{"compound": "Rb3CuO2", "space_group": "P2_1/c, #14", "method": "r2SCAN shifted to the HSE06 gap", "direct absorption edge (α = 1 μm⁻¹) [eV]": 3.63, "calculated absorption onset relative to the band gap [eV]": 0.57, "direct absorption edge (α = 10 μm⁻¹) [eV]": 4.61, "absorption coefficient at 589 nm from direct transitions [per μm]": 0.00, "theoretical maximum power conversion efficiency of a 0.5 μm thick solar cell from direct absorption [%]": 1.1}
{"compound": "RbNaHg2Br6", "space_group": "R-3", "method": "r2SCAN+rVV10", "per-atom electron population of the occupied Rb(4p) states": 6.0, "centroid of the occupied Rb 4p PDOS (E_VBM = 0) [eV]": -9.42, "per-atom electron population of the occupied Hg(5d) states": 10, "centroid of the occupied Hg 5d PDOS (E_VBM = 0) [eV]": -5.36, "per-atom electron population of the occupied Br(4p) states": 5.6, "centroid of the occupied Br 4p PDOS (E_VBM = 0) [eV]": -1.30}
{"compound": "La2Pd5Sn2", "space_group": "P4/mmm", "system": "119Sn Mössbauer spectrum", "method": "r²SCAN", "Sn Mössbauer shift δ (w.r.t. CaSnO3 or SnO2) [mm/s]": 1.59, "quadrupole splitting ΔE_Q of Sn [mm/s]": -1.05, "V_zz(Sn) [×10²¹ V/m²]": 12.7, "asymmetry parameter η of the Sn EFG tensor": 0.00}
{"compound": "Ba3La2(CO3)5F2", "space_group": "C2/m", "method": "r²SCAN", "d_NN(C–O) [Å]": 1.28, "d_NN(La–F) [Å]": 2.39, "d_NN(Ba–O) [Å]": 2.68}
{"compound": "BaAu2Zn2In", "space_group": "P-3m1, #164", "method": "r²SCAN", "formation energy per atom [eV per atom]": -0.47}
{"compound": "Cu5In", "space_group": "P4/mmm", "method": "r²SCAN", "plasma frequency [eV]": 8.22, "root-mean-square Fermi velocity [×10⁵ m/s]": 10.7, "λ × ρ_0 [×10⁻¹⁶ Ω m²]": 8.00, "lowest Drude plasma frequency [eV]": 8.06, "maximum plasma frequency [eV]": 8.31, "product of bulk resistivity and mean free path (ρ_0λ) along the optimal axis [×10⁻¹⁶ Ω m²]": 7.82}
{"compound": "Na2Ni2TeO6", "space_group": "C2/m, #12", "method": "r2SCAN+U", "absolute value of the spin moment μ_S at the Ni site (SOC included) [μB]": 1.69}
{"compound": "Nb5Rh4Ir", "space_group": "P4/mmm", "method": "r²SCAN", "ε_2^inter(3 eV)": 21, "ε_2^inter(5 eV)": 15}
{"compound": "LiCeEuSe3", "space_group": "Cmcm, #63", "method": "HSE", "calculated direct band gap [eV]": 1.46}
{"compound": "Cd3F4", "space_group": "Cmmm, #65", "method": "HSE", "calculated band gap [eV]": 0.00}
{"compound": "PaRuZn2", "space_group": "P2_1/m, #11", "method": "r²SCAN", "lightness in the CIE L*a*b* color space": 78, "CIE a*": 2, "b*": 3, "CIELAB chroma C*": 3}
{"compound": "La6AgAl5", "space_group": "Cmmm", "method": "r²SCAN", "volume-normalized absorption cross section of a small nanosphere in water (400–700 nm) [μm²/μm³]": 15, "volume-normalized absorption cross section of a small nanosphere in water (700–1350 nm) [μm²/μm³]": 3.8}
{"compound": "InCmSe2", "space_group": "R-3m, #166", "method": "r2SCAN+rVV10", "calculated band gap including spin-orbit coupling [eV]": 0.92}
{"compound": "Ti4Pt5Al", "space_group": "P4/mmm, #123", "method": "r²SCAN", "electronic DOS at the Fermi energy [per eV per atom]": 0.70}
{"compound": "Ni7GaSi2", "space_group": "I4/mmm, #139", "method": "r²SCAN", "per-atom electron population of the occupied Ni(3d) states": 8.9, "occupied Ni 3d band center relative to the Fermi level [eV]": -2.14, "per-atom electron population of the occupied Ga(4s) states": 1.3, "occupied Ga 4s band center relative to the Fermi level [eV]": -7.57, "per-atom electron population of the occupied Ga(4p) states": 2.6, "occupied Ga 4p band center relative to the Fermi level [eV]": -4.05}
{"compound": "Ti5NbNi4", "space_group": "P4/mmm, #123", "method": "r²SCAN", "d_NN(Ti–Ni) [Å]": 2.51, "d_NN(Ti–Nb) [Å]": 2.91}
{"compound": "MgSn3", "space_group": "I4/mmm, #139", "system": "119Sn Mössbauer spectrum", "method": "r²SCAN", "mean isomer shift δ with respect to CaSnO3 or SnO2 [mm/s]": 2.77}
{"compound": "AgIn2", "space_group": "I41/amd", "method": "r²SCAN", "ε_2^inter(0.5 eV)": 132, "ε_2^inter(0.75 eV)": 84, "ε_2^inter(1 eV)": 65, "ε_2^inter(1.25 eV)": 45, "ε_2^inter(1.5 eV)": 36, "ε_2^inter(2 eV)": 18}
{"compound": "HfNb6Mo2", "space_group": "C2/m, #12", "method": "r²SCAN", "shear elastic modulus [GPa]": 39.0, "tensile modulus [GPa]": 109, "Poisson's ratio (μ)": 0.40, "theoretical density [g/cc]": 9.61, "bulk modulus B [GPa]": 179, "universal anisotropy index (5G_V/G_R + K_V/K_R − 6)": 2.1}
{"compound": "PdAgZn2", "space_group": "P4/mmm", "method": "r²SCAN", "average net Bader charge per Pd atom [e]": -0.54, "average net Bader charge per Ag atom [e]": -0.26, "average net Bader charge per Zn atom [e]": 0.40}
{"compound": "Cs6Br2ClF3", "space_group": "C2/m", "method": "r2SCAN+rVV10", "m_e* at 18° from [10−1] [m₀]": 0.44, "conduction-band effective mass normal to that direction [m₀]": 0.40}
{"compound": "SnS", "space_group": "R3m", "method": "r2SCAN+rVV10", "formation energy relative to the convex hull [meV per atom]": 88, "crystal binding energy relative to isolated atoms [eV per atom]": 3.70, "theoretical density [g/cc]": 5.10, "E_form (SOC) [eV per atom]": -0.423, "expt.": "SnS (Pnma): cohesive energy = 682 kJ/mol, or 3.53 eV per atom (heats of formation), formation enthalpy = -23 kcal/mol, or -0.499 eV/atom; SnS (orthorhombic, Pnma): density = 5.22 g/cm³ (298 K)"}
{"compound": "SrPd4P2", "space_group": "Cmmm, #65", "method": "r²SCAN", "optical reflectivity R at 450 nm [%]": 44, "optical reflectivity R at 550 nm [%]": 50, "optical reflectivity R at 633 nm [%]": 52, "optical reflectivity R at 650 nm [%]": 53}
{"compound": "SrPtIn4", "space_group": "Cmcm, #63", "method": "r²SCAN", "lightness in the CIE L*a*b* color space": 85, "CIE a*": 1, "b*": 4, "CIELAB chroma C*": 4}